At the DFT-r2SCAN level, MgZr2S3 in P-3m1 shows a density of 4.62 g/cm³, an energy above competing phases of 183 meV/atom, a cohesive energy of 5.27 eV/atom and a states at Fermi level of 0.23 per eV per atom. At the DFT-r2SCAN level, MoTc in Pm-3m shows a density of 10.74 g/cm³, an energy above competing phases of 71 meV/atom, a cohesive energy of 5.88 eV/atom and a states at Fermi level of 1.12 per eV per atom. At the r2SCAN+rVV10 level, KGe2I5 in I4/mcm shows a density of 4.66 g/cm³, an energy above competing phases of 55 meV/atom and a cohesive energy of 2.64 eV/atom. At the DFT-r2SCAN level, clinopyroxene CaZnGe2O6 in C2/c shows a density of 4.82 g/cm³ and a cohesive energy of 4.99 eV/atom. At the r2SCAN+rVV10 level, BeC2N3 in C2/m shows a density of 1.71 g/cm³, an energy above competing phases of 649 meV/atom, a cohesive energy of 5.41 eV/atom and a states at Fermi level of 0.10 per eV per atom. According to DFT-r2SCAN, α-KTe has a density of 3.21 g/cm³, an energy above competing phases of -12 meV/atom and a cohesive energy of 2.58 eV/atom. According to r2SCAN+rVV10, Cs2PdAs2 in Cmcm has a density of 5.23 g/cm³, an energy above competing phases of -74 meV/atom and a cohesive energy of 3.08 eV/atom. According to r2SCAN+rVV10, Cu3TiS4 in P-43m has a density of 3.88 g/cm³, a cohesive energy of 4.43 eV/atom and a states at Fermi level of 0.862 per eV per atom. At the DFT-PBE level, Li5Ni3N3 in P-62m shows a density of 3.27 g/cm³, an energy above competing phases of -54 meV/atom, a cohesive energy of 3.84 eV/atom and a states at Fermi level of 0.33 per eV per atom. At the DFT-r2SCAN level, LiNbWO6 in R3 shows a density of 5.99 g/cm³. According to r2SCAN+rVV10, K2PdF6 in P-3m1 has a density of 3.94 g/cm³ and a cohesive energy of 3.66 eV/atom. According to DFT-r2SCAN, KNa(NO2)2 in Pmm2 has a density of 2.02 g/cm³, an energy above competing phases of 73 meV/atom and a cohesive energy of 3.76 eV/atom.